Calculated properties

crystal	space group	system	theory	remark	result
Nb2TiWO8	Cm	-1.5% uniaxial strain along [001]	DFT-r2SCAN	-	maximum first-shell bond length around titanium 2.272 Å; mean strain normal to the load axis 0.497 %
Sr2HfTiO6	Pmm2	-1.2% biaxial strain in the (001) plane	DFT-PBEsol	-	maximum first-shell bond length around titanium 2.274 Å; strain component in the direction normal to (001) 1.138 %
TiSiO4 (titanium orthosilicate)	C2	+2% biaxial strain in the (010) plane	DFT-PBEsol	-	maximum first-shell bond length around titanium 1.823 Å; strain component in the direction normal to (010) 0.728 %
TiFeO4	C222	+0.75% uniaxial strain along [110]	DFT-PBEsol	-	maximum first-shell bond length around titanium 1.985 Å; mean strain normal to the load axis -0.293 %
BaTiO3	Amm2	-	DFT-PBE	-	maximum first-shell bond length around titanium 2.003 Å
TiSiGe	C2/m	-1.2% biaxial strain in the (001) plane	DFT-PBEsol	-	maximum first-shell bond length around titanium 2.870 Å; strain component in the direction normal to (001) 0.706 %
Ti2TaVC4	C2/m	-1.5% biaxial strain in the (001) plane	DFT-PBEsol	-	maximum first-shell bond length around titanium 2.200 Å; strain component in the direction normal to (001) 0.800 %
Ti5Nb	Pmmm	+1.2% biaxial strain in the (010) plane	DFT-PBE	-	maximum first-shell bond length around titanium 3.102 Å; strain component in the direction normal to (010) -2.041 %
TiWSi4	Amm2	+0.8% biaxial strain in the (001) plane	DFT-PBE	-	maximum first-shell bond length around titanium 2.708 Å; strain component in the direction normal to (001) -0.604 %
TiTaW2Co12	Amm2	-0.75% biaxial strain in the (001) plane	DFT-PBEsol	-	maximum first-shell bond length around titanium 2.539 Å; strain component in the direction normal to (001) 0.477 %
ZrTi3O8	C222	+0.5% uniaxial strain along [010]	DFT-PBE	-	maximum first-shell bond length around titanium 2.092 Å; mean strain normal to the load axis -0.150 %
TiMo	C2/m	+0.75% uniaxial strain along [001]	DFT (LDA)	-	maximum first-shell bond length around titanium 3.343 Å; mean strain normal to the load axis -0.222 %
HfZr2TiO8	Pm	+1.2% shear strain between [010] and [100]	DFT-PBE	doubtful	maximum first-shell bond length around titanium 2.453 Å
Hf2TiN3	C2/m	-3% uniaxial strain along [001]	DFT-PBEsol	-	maximum first-shell bond length around titanium 2.283 Å; mean strain normal to the load axis 0.808 %
TiSO5	Pnma	-	DFT-PBEsol	-	maximum first-shell bond length around titanium 2.102 Å
HfZrTi2Se8	C222	-2.25% biaxial strain in the (010) plane	DFT-r2SCAN	-	maximum first-shell bond length around titanium 2.555 Å; strain component in the direction normal to (010) 2.943 %